monoclinic CuSe₂Cl (P2₁/c, monoclinic), nanosheet, 3 layers by HSE06+D3(BJ) -> calculated minimum direct band gap 1.710 eV, harmonic mean of the directional hole effective masses 0.768 m_0; vs expt.: bulk CuSe2Cl (P21/c): optical gap = 1.6 eV (single crystal, 298 K, spectral reflectance)
TiCo8 (I4/mmm), (100) surface, 11.2 Å film by GGA-PBEsol -> surface energy γ 3.06 J m-2
monoclinic Al₅GaIn₂N₈ (Cm, monoclinic), neutral native gallium interstitial, 32-atom cell, from the pure elements by GGA-PBEsol -> formation energy 7.11 eV
monoclinic YSbS₃ (P2₁/m, monoclinic) by r²SCAN -> calculated energy band gap 1.01 eV
tetragonal NiYP₂ (I-4m2, tetragonal), selenium incorporated on the phosphorus sublattice, 1 in 18 by GAM -> electronic density of states near the Fermi level (within about 0.4 eV) 0.303 states/eV per atom
cubic SnNi₄GeS₈ (F-43m, cubic) by DFT-LDA -> formation energy from the elements -0.44 eV/atom
rhombohedral ZnCd₂MgS₄ (R3m, rhombohedral), (11-20) face, 6.0 Å film by GAM -> VBM depth below vacuum 6.06 eV
trigonal KCsTeSe (P3m1, trigonal) by r²SCAN -> elastic tensor component C33 17.50 GPa, elastic tensor component C44 8.45 GPa, ν_VRH 0.288, polycrystalline longitudinal sound velocity 2.503 km/s, polycrystalline shear wave velocity 1.365 km/s, Debye characteristic temperature from elastic data 127.6 K